Computed values

At the hybrid DFT (HSE06) level, an interstitial magnesium atom (Mgᵢ) in ordered GeSe₀.₇₅S₀.₂₅ [P-1] (ordered alloy) shows a r_min(Mg–S), charge state q = +2 of 2.39 angstrom.